Calculated properties

Q: What does r²SCAN+D3(BJ) give for Br2 Mg2 Se1 (P-3m1)?
A: The effective mass of electrons is 0.42 mₑ.

Task: estimate the WC result for As4 Be1 Cd1 Ge2 (I-4) (remark: doubtful: the gap is so narrow that the bands may be inverted).
Answer: effective mass of electrons 0.03 mₑ

Task: estimate the r2SCAN result for Al3 As1 In1 P1 Sb2 (Cm).
Answer: effective mass of electrons 0.17 mₑ

Task: estimate the r2SCAN result for PNSe (I212121) (remark: doubtful).
Answer: effective mass of electrons 0.60 mₑ

Q: What does AM05 give for KMgBiBr6 (potassium magnesium bismuth bromide) (P312) (remark: doubtful)?
A: The effective mass of electrons is 0.93 mₑ.

Task: estimate the PBEsol result for Pb3Sc4O9 (lead scandium oxide) (R-3) (remark: doubtful).
Answer: effective mass of electrons 0.41 mₑ

Q: What does LDA give for Al4NP2As (Pmm2) (remark: doubtful)?
A: The effective mass of electrons is 0.27 mₑ.

Task: estimate the LDA result for Cs1 H1 I2 (I4/mcm).
Answer: effective mass of electrons 0.30 mₑ